First-principles data

| Compound | Space group | Case | Functional | Remark | Result |
|---|---|---|---|---|---|
| MnP-type platinum monogermanide | - | - | r²SCAN | - | mean linear thermal expansion at 300 K in the full quasi-harmonic approximation by r2SCAN 12.9 10⁻⁶/K; share of the positive part of the expansion at 300 K that modes with a negative Grüneisen parameter cancel, by r2SCAN 0.00 % |
| eta2-CuAl | C2/m | (31-3) surface | r²SCAN | on (31−3), next to Al and Cu | energy of NH3's fragments side by side in r2SCAN -1.19 eV |
| strontianite (SrCO3) | Pnma | - | HSE06 | - | calculated band gap 6.48 eV |
| IrSi | P213 | - | r²SCAN | - | shear modulus 95 GPa; Young's modulus 255 GPa |
| Ra3Zn2Ga | C2/c | - | r²SCAN | - | density 6.54 g/cm³; energy above competing phases 20 meV/atom; cohesive energy 1.89 eV/atom; states at Fermi level 0.59 per eV per atom |
| CuMn31N32 | I4/mmm | - | r²SCAN | - | energy of formation -0.55 eV per atom |
| Ge3As2P | C2/m | - | DD-r2SCANH with spin-orbit coupling | - | calculated band gap 1.34 eV |
| Hf4TaN4 | No. 87 | dilute Mg impurity | r²SCAN | - | heat of solution of Mg 0.74 eV; heat of solution of Mg at saturation 0.74 eV; change of volume by one atom of Mg 1.0 Å³ |
| Cs3AuSn4 | Pmmn | - | r²SCAN | - | density 5.06 g/cm³; energy above competing phases -45 meV/atom; cohesive energy 2.72 eV/atom |
| NaCa4B3N6 | Im-3m | start: r²SCAN | G0W0@r2SCAN | - | least direct gap by G0W0 from r2SCAN 4.67 eV; excess of the least direct gap over the band gap by G0W0 from r2SCAN 0.69 eV |
| Ga2BiAs | I-42d | - | HSE06+D3 | - | volume 25.8 Å³ per atom |
| MnCo2Ga3 | No. 123 | - | r²SCAN | - | elongation of the equilibrium shape 1; flatness of the equilibrium shape 1.039; mean surface energy of the equilibrium shape 1.39 J/m²; formation energy of a 5 nm particle -0.034 eV per atom; sphericity of the equilibrium shape 0.91 |